Computed values

crystal & space group & system & functional & remark & result \\
\hline
tungsten incorporated at one Si lattice site 0.5 Å beneath the Si-terminated (112) surface of WSi2 (tetragonal) & - & - & rev-vdW-DF2 & this method missed its lab check on pure metals & energy to replace one silicon atom with tungsten using the elemental solids as reservoirs 2.09 eV; E_seg (vs. equivalent site 4.4 Å deep, negative when this site is preferred) -0.20 eV \\
Nb2SnC MAX phase & - & J ⟂ [-12-10] within the (10-10) surface plane, single crystal, Fuchs-Sondheimer-type diffuse surfaces with p = 0 & r2SCAN + a Boltzmann size-effect model & not checked against measurements; its bulk resistivity comes from a calculation that missed its lab check & 295 K resistivity of a 5 nm-thick film 49.9 μΩ-cm; 295 K resistivity of a 10 nm-thick film 40.1 μΩ-cm; 295 K resistivity of a 20 nm-thick film 35.0 μΩ-cm \\
a-Al2O3 (7.2 OH/nm²) & - & reaction O-H* + MoCl5 → O-MoCl4* + HCl at a full inhibitor layer of butyltrihydroxysilane (bound by Si(nBu)(OH)3 + OH* → SiC4H11O3* + H2O; 3.6 per nm²), less one molecule per cell,, A = 1.11 nm² per cell & rev-vdW-DF2//r2SCAN+rVV10 & not checked against measurements; a product has no bond to the surface, and might desorb; one patch of a glass that a learned potential made; the reference layer relaxed to a lower form; the separated products may be too high; the slab has a lower form & net reaction energy with reactants and products at infinite separation -1.08 eV \\
monoclinic HfO2 & P21/c, monoclinic & substitutional Sn on the Hf site, total spin moment of 1 μB in the +1 charge state and 0 μB in the 0 charge state & DFT-HSE06 & the host also self-traps holes; from an extrapolated curve; such barriers missed their lab check, and real ones can be far lower & Eb,p (classical, CC diagram, q = 0 before capture) 0.16 eV; hole capture barrier from Marcus theory (initial charge state 0) 0.18 eV \\
4H-SiC & - & Al in an interstitial position, polytype 4H, defect charge +3, defect conc. 1E20/cm3, excl. free-carrier scattering, directional avg. & PBEsol (partly with r2SCAN force constants) + T-matrix and Boltzmann transport & the same calculation in r2SCAN missed its lab check on dopants that give free carriers; the defect's scattering is probably a little low & lattice thermal conductivity at 300 K with a boundary scattering length of 20 nm 22.4 W/m-K; lattice thermal conductivity at 300 K with a boundary scattering length of 100 nm 49.6 W/m-K; lattice thermal conductivity at 300 K with a boundary scattering length of 1000 nm 116 W/m-K \\
amorphous InGaZnO4 quenched at 3 K/ps & - & In atom (bonded to 7 O at 2.14 to 2.46 Å), undefected host, quenched structure no. 7 & LAK on r2SCAN geometries & such values missed their lab check, which had only other elements; a learned potential made the glass & nuclear quadrupole interaction constant C_Q(¹¹⁵In) -127 MHz \\
amorphous phase of In-Ga-Zn-O with 1:1:4 cation stoichiometry & - & Zn atom (bonded to 5 O; 3.94 Å from the defect) at interstitial H (charge -1; as H on metal; nearest metals Ga at 1.5 Å, Ga at 2.3 Å, Zn at 2.5 Å, Zn at 3.0 Å and Ga at 3.1 Å) & DFT-r2SCAN & not checked against measurements; a learned potential made the glass; usually not the lowest form at this charge; without the cell's charged background, about 0.2 eV higher per unit of positive charge; with the core hole its sign may differ & Zn 1s BE shift (initial state only) vs. mean Zn BE of the defect-free film 0.13 eV; Zn 1s binding energy shift in the initial-state approximation, relative to the same atom without the defect 0.03 eV \\
Mo & Im-3m, cubic & O substituting for Mo in an off-center position & r2SCAN + defect scattering theory & - & residual resistivity increase per at.% of defects, dilute limit 8.66 μΩ cm per at.% \\
CH3N* decomposition to CH3* + N* on the Si termination of C49-TiSi2(021) in the a < c < b cell setting & - & - & harmonic transition-state theory on optB88-vdW//rev-vdW-DF2 & the same calculation in rev-vdW-DF2 missed its lab check on barriers & decadic logarithm of the forward rate coefficient in s⁻¹ at 200 °C -4.3; decadic logarithm of the forward rate coefficient in s⁻¹ at 300 °C -1.0; decadic logarithm of the forward rate coefficient in s⁻¹ at 400 °C 1.3; log10 of the reverse rate coefficient in s⁻¹ per surface site at 300 °C, for unit coverages of the reacting species -8.5 \\
[Cu(CH4N2O)(H2O)2]⁺ in aqueous solution & - & distorted T-shaped, singlet, ligand bound by 1 carbonyl O; ligand, in any protonation state: urea & B3LYP-D4/C-PCM with no outer waters & - & bond length from Cu to the ligand's carbonyl O 1.914 Å; shortest Cu–OH2 bond length 1.966 angstrom; largest Cu–Ow bond distance 2.363 angstrom \\
InF3 (01-12) & - & reaction In* + F* + HI(g) → InI* + HF(g) at a top In atom (originally bonded to 6 F), surface area of 1.17 nm² per cell & rev-vdW-DF2//r2SCAN+rVV10 & not checked against measurements & reaction energy of the ligand's uptake -0.65 eV \\
gaseous [Cd(NEtMe)2]2 & - & - & PBE0-D3(BJ) & - & electric dipole moment 0.25 D; E_HOMO -5.13 eV; calculated energy difference between the LUMO and the HOMO 4.64 eV; zero-point vibrational energy (ZPVE) 1149.3 kJ/mol; absolute entropy at 298 K (standard state) 774 J/(mol K); ω of the strongest IR band (harmonic) 2927 cm⁻¹ \\